magnesium carbodiimide [R3̄m] was studied in r2SCAN, where its volume equals 10.9 Å³ per atom.